Within GGA-PBE, W2Mo intermetallic (P-3m1, #164) ((0001) biaxial strain, ε = -1.5%) is found to have a density of states within about 0.2 eV of the Fermi level of 0.486 states/eV per atom, a mean Fermi velocity of 8.040 10⁵ m/s and a mean in-plane stress, positive in tension of -7.908 GPa.
the barium praseodymium manganese oxide BaPr2MnO5 (P4/mbm, #127) was studied in PBE+U, where its volume equals 15.3 Å³ per atom.
Within GGA-PBE, CrGa4 intermetallic (C2/m, #12) ((001) biaxial strain, ε = -1%) is found to have a volume of 15.9 Å³ per atom.
Zn3Sn intermetallic (I4/mmm, #139) was studied in r²SCAN, where its volume equals 17.7 Å³ per atom.
InFeCrO4 (R3m) was studied in PET-OMat-S (machine-learned potential), where its lowest optical phonon at the zone centre (negative if imaginary) equals 84.80 cm⁻¹.
Cu2GaAlO4 (P2/m) was studied in SevenNet-l3i5+D3(BJ) (machine-learned potential), where its volume equals 10.5 Å³ per atom.
An isolated sheet of aluminium nitride (AlN) was studied in GGA-PBEsol, where its ionization energy equals 5.41 eV.
ordered Mg0.8Zn0.2O (I4/m, #87) ((001) biaxial strain, ε = +2%) was studied in revTPSS (remark: doubtful), where its hole mass (harmonic mean over directions) equals 2.381 m_e.
Within GGA-PBE, the niobium sulfide Nb2S5 (P2/m, #10) is found to have a calculated band gap of 0.00 eV.
BaPb3 intermetallic (R-3m, #166) (+1.5% [0001]/[11-20] shear strain) was studied in LDA, where its density of states within about 0.4 eV of the Fermi level equals 0.512 states/eV per atom.
An isolated sheet of ordered SnS0.5Se0.5 was studied in GGA-PBEsol, where its mean in-plane Young's modulus of the sheet equals 36.99 N/m and its hole mass (harmonic mean over directions) equals 0.175 m_e.
HfNb3S4O4 (Cmmm, #65) was studied in GGA-PBE, where its density equals 5.636 g/cm³, its mean distance to the nearest neighbour equals 2.197 Å, its lattice constant a equals 6.798 Å, its lattice constant b equals 8.650 Å, its lattice constant c equals 6.508 Å and its mean distance from the Nb site to its first shell of neighbours equals 2.072 Å.